First-principles data

compound	symmetry	method	mean absorption cross section per unit volume of a small sphere in water at wavelengths from 700 to 1350 nm [μm² per μm³]	mean absorption cross section per unit volume of a small sphere in water at wavelengths from 400 to 700 nm [μm² per μm³]
K8TaMo7O24	P4/mmm	DFT-r2SCAN	45.7	4.7